Simulation summary

Compound; Space group; Case; Functional; Remark; Result; experiment
M-GdTaO4; -; -; DFT (PBEsol); -; largest local spin magnetic moment μ_spin 6.805 μ_B; -
KAgReBr5Cl; P1; -; r2SCAN meta-GGA; -; "largest local spin magnetic moment μ_spin 2.479 μ_B; energy of mixing ΔE_mix (reference states: KAgReCl6 and KAgReBr6, both in space group P312) -1.370 meV/atom"; -
MnTe2; P-3m1; -; HSEsol; -; largest local spin magnetic moment μ_spin 4.086 μ_B; MnTe2 (pyrite, Pa-3): ordered moment = 5 μB (for Mn)
Li4MoO5; P-1; H-on-O substitution (site 2 of 5), 1 in 20; DFT (PBEsol); doubtful: differences from other cells or methods may come from unequal k-meshes, smearings or other settings; largest local spin magnetic moment μ_spin 0.485 μ_B; -